Simulation summary

Formula	Space group	Case	Method	Result
Hg₃CdS₄	I4̄2m	(110) surface, terminated by Hg₂S₂ over HgCdS₂ and, on the other side, terminated by HgCdS₂ over Hg₂S₂	r²SCAN+rVV10	averaged surface energy E_surf 0.42 J/m2; isotropic part of the mean tensile surface stress 0.2 N/m
MnCo₂Al₃	P4/mmm	(100) surface, terminated by MnCo₂ over 3 Al and, on the other side, terminated by 3 Al over MnCo₂	r²SCAN	averaged surface energy E_surf 2.45 J/m2; isotropic part of the mean tensile surface stress 1.9 N/m
Ba2YTaO6	Fm-3m	(100) surface, ending in O over 2 Ba and, on the other side, ending in YTaO4 over O	r²SCAN	averaged surface energy E_surf 1.13 J/m2; occupied surface-state energy relative to the VBM 0.66 eV; isotropic part of the mean tensile surface stress 1.6 N/m
Ba₄Sc₃O₁₀	I4/mmm	(103) surface, terminated by O over ScO and O and, on the other side, terminated by ScO over O	r²SCAN	averaged surface energy E_surf 0.93 J/m2; isotropic part of the mean tensile surface stress 0.7 N/m
Sr3CuRhO6	C2/c	(001) surface, ending in Sr over O and, on the other side, ending in O over SrCu	r²SCAN	averaged surface energy E_surf 1.25 J/m2; isotropic part of the mean tensile surface stress 0.3 N/m
Zr₅S₈	R3̄m	(101̄1) surface, terminated by half a layer of S over 2 Zr and, on the other side, terminated by half a layer of S over 3 Zr	r²SCAN	averaged surface energy E_surf 0.83 J/m2; isotropic part of the mean tensile surface stress 1.2 N/m
HfTi2Pd4Sb4	I-42m	(110) surface, ending in Pd over Ti2Sb2 and, on the other side, ending in HfPd2Sb2 over Pd	r²SCAN	averaged surface energy E_surf 1.38 J/m2; isotropic part of the mean tensile surface stress 1.3 N/m
Ag2Ga2Se3S	C2	(110) surface, ending in Ag over Se and, on the other side, ending in Se over Ga and Se	r²SCAN	averaged surface energy E_surf 0.37 J/m2; isotropic part of the mean tensile surface stress 0.0 N/m
Y₅Al₄	C2/m	(001) surface, terminated by Y over Al and, on the other side, terminated by Al over Y	r²SCAN	averaged surface energy E_surf 1.23 J/m2; isotropic part of the mean tensile surface stress 0.9 N/m
epsilon-TaN	P6̄2m	(101̄0) surface, terminated by Ta over N and, on the other side, terminated by TaN over Ta	r²SCAN	averaged surface energy E_surf 3.28 J/m2; isotropic part of the mean tensile surface stress 1.2 N/m
Ba12FeSi3S20	Pm	(100) surface, ending in S over 2 Ba	r²SCAN+rVV10	averaged surface energy E_surf 0.72 J/m2; isotropic part of the mean tensile surface stress -0.1 N/m
brezinaite (Cr3S4)	C2/m	(001) surface, ending in half a plane of Cr over S	r²SCAN	averaged surface energy E_surf 1.16 J/m2; isotropic part of the mean tensile surface stress 0.6 N/m
LaZn2InAl	I-4m2	(001) surface, ending in half a plane of Zn over La and, on the other side, ending in half a plane of Zn over InAl	r²SCAN	averaged surface energy E_surf 1.49 J/m2; isotropic part of the mean tensile surface stress 0.9 N/m
CuZr₂S₄	Fd3̄m	(100) surface, terminated by half a layer of Cu over Zr₂S₄	r²SCAN	averaged surface energy E_surf 0.65 J/m2; isotropic part of the mean tensile surface stress 0.2 N/m
MnNi4Ga3	R-3m	(10-11) surface, ending in half a plane of Ni over Mn and, on the other side, ending in half a plane of Ni over Ga, Ni, Ga, Ni and Ga	r²SCAN	averaged surface energy E_surf 1.85 J/m2; isotropic part of the mean tensile surface stress 2.1 N/m
AgCuHgGeTe₄	I4̄	(101) surface, terminated by Ag over Te and, on the other side, terminated by Te over Ge	r²SCAN+rVV10	averaged surface energy E_surf 0.50 J/m2; isotropic part of the mean tensile surface stress 0.3 N/m